Simulation summary

With DFT-PBEsol, we obtain for ordered Sn$_{0.5}$Ge$_{0.25}$Si$_{0.25}$ [Pmm2, no. 25] a volume of 27.6 Å3/atom.
With DFT-PBE, we obtain for the lead titanium ruthenium oxide Pb$_{2}$TiRuO$_{6}$ [Pmm2, no. 25] (-1.6% biaxial strain in the (001) plane) a volume of 12.5 Å3/atom.